Simulation summary

Ca2Sn (Pnma), Fe on Ca's site, site 4c at 0.16 0.25 0.57 by HSE06 => transition level above valence band (0/-1) 0.31 eV, transition level below conduction band (0/-1) 0.08 eV
h-BN (P6_3/mmc), C substitutional on N paired with a N monovacancy by r2SCAN (remark: C_N–v_N(0) is lower with its parts further apart) => transition level above valence band (+1/0) 0.69 eV
monoclinic Ga2O3, Zr substitutional on Ga paired with an O monovacancy by HSE06 => transition level above valence band (+1/0) 4.09 eV, transition level below conduction band (+1/0) 0.11 eV
cuspidine (Ca4Si2O7F2), O monovacancy, Wyck. 4e, frac. coords [0.3, 0.54, 0.84] by r2SCAN with HSE06 band edges => transition level above valence band (+2/0) 3.93 eV, transition level below conduction band (+2/0) 2.52 eV